Cs$_2$Ag$_2$BaCl$_6$ in C2/m, #12 | r²SCAN+rVV10 | formation energy: -1.84 eV/atom
CuIn$_5$Se$_8$ in P$\bar{4}$2m, #111 | r²SCAN+rVV10 | formation energy: -0.63 eV/atom
Zr2Nb4Ge3C3 in C2/c | r2SCAN meta-GGA | formation energy: -0.70 eV/atom
TlAlThS4 in P21/m | r²SCAN+rVV10 | formation energy: -1.53 eV/atom
CsNaNbBr$_6$ in P$\bar{3}$1c, #163 | r²SCAN+rVV10 | formation energy: -1.40 eV/atom
Ba$_2$YbWO$_6$ in P$\bar{1}$, #2 | r²SCAN+U | formation energy: -3.09 eV/atom
CoFePaO$_6$ in P4$_2$nm, #102 | r²SCAN+U | formation energy: -2.18 eV/atom
ordered LaPd$_2$As$_{0.5}$P$_{1.5}$ in P$\bar{4}$m2, #115 | r2SCAN meta-GGA | formation energy: -1.04 eV/atom
YVGe in P4/nmm | r2SCAN meta-GGA | formation energy: -0.65 eV/atom
ZrNi$_4$Zn$_3$ in Pmma, #51 | r2SCAN meta-GGA | formation energy: -0.30 eV/atom
LaPdPt$_2$Si$_2$ in P$\bar{3}$m1, #164 | r2SCAN meta-GGA | formation energy: -1.02 eV/atom
Na3CeU2N6 in C2/m | r2SCAN meta-GGA | formation energy: -1.23 eV/atom